First-principles data

r2SCAN gives Sr₂Ca₂InBi (space group Pmm2) a density ρ of 4.278 g/cc, a mean distance to the closest neighbouring atom of 3.298 angstrom, a mean nearest-neighbour (NN) distance of calcium for a coordination number of 12 of 3.796 angstrom and a mean nearest-neighbour (NN) distance of strontium for a coordination number of 12 of 3.823 angstrom.